Computed values

With HSE06, we obtain for MgZrNi<sub>2</sub> (space group Fm-3m) a density of electronic states g(E) within roughly 0.4 eV on either side of the Fermi level of 0.510 states/eV per atom. With LDA, we obtain for Nb<sub>3</sub>WSi<sub>2</sub>C<sub>6</sub> (space group P3m1) a density of electronic states g(E) within roughly 0.4 eV on either side of the Fermi level of 0.458 states/eV per atom. With HISS, we obtain for tetragonal Ag4IrNiAl6 (space group P4mm) a density of electronic states g(E) within roughly 0.4 eV on either side of the Fermi level of 0.229 states/eV per atom. With r2SCAN+rVV10, we obtain for Ti2Mo2Se3Te5 (space group Cm) (at 8 GPa) a density of electronic states g(E) within roughly 0.4 eV on either side of the Fermi level of 0.619 states/eV per atom.